DFT results

| Formula | Symmetry | Functional | Result | experiment |
|---|---|---|---|---|
| Mo₄MnSiB₂ | I4/mcm | r²SCAN | bulk modulus 265 GPa | - |
| (101̄0)-oriented Re₃B₄ surface | P3̄m1 | r²SCAN | surface energy 3.46 J/m2 | - |
| rhombohedral Bi | R3̄m | r2SCAN+rVV10 | density 9.77 g/cm³; energy above competing phases 0 meV/atom; cohesive energy 2.55 eV/atom; states at Fermi level 0.07 per eV per atom | density = 9.8 g/cm³ (native bismuth), cohesive energy = 2.146 eV per atom (atomisation enthalpy at 298 K) |
| NaLi₅MgTe₄ | P2₁/m | r2SCAN, over all directions | mean electron effective mass 0.48 m_e | - |